GGA-PBEsol gives CaMgZnSi2 (space group I-4m2, #119) (remark: without LO-TO splitting) a highest Γ-point phonon frequency of 429 cm-1.
GGA-PBEsol predicts that BeHgSnSe4 (space group I-4, #82) (remark: without LO-TO splitting) has a highest Γ-point phonon frequency of 494 cm-1.
EAM (force field) gives Ti3Co2Cu3 (space group P-62m, #189) (remark: without LO-TO splitting) a highest Γ-point phonon frequency of 322 cm-1.
GGA-PBEsol predicts that ordered ZnGa0.5In0.5 (space group Pmma, #51) (remark: without LO-TO splitting) has a highest Γ-point phonon frequency of 164 cm-1.
PET-OMat-S (machine-learned potential) gives FeCo6Pt7 (space group C2/m, #12) (remark: without LO-TO splitting) a highest Γ-point phonon frequency of 236 cm-1.
MACE-MPA-0 (machine-learned potential) predicts that Au2InSn (space group R-3m, #166) (remark: doubtful: it relaxed to a cell whose proportions differ from the given one's by over 8%; without LO-TO splitting) has a highest Γ-point phonon frequency of 104 cm-1.
GGA-PBEsol predicts that BeMn2Se2Te (space group P3m1, #156) (remark: not the ground state; without LO-TO splitting) has a highest Γ-point phonon frequency of 497 cm-1.
MACE-MPA-0 (machine-learned potential) gives Pb3Zn2S5 (space group I4/mmm, #139) (remark: without LO-TO splitting) a highest Γ-point phonon frequency of 344 cm-1.